First-principles data

compound & space group & theory & DOS within ~0.2 eV of E$_{F}$ [states/eV per atom] & ⟨v$_{F}$⟩ [10⁵ m/s] \\
\hline
cubic Ru$_{2}$Si & No. 225 & DFT-PBEsol & 1.107 & 5.032 \\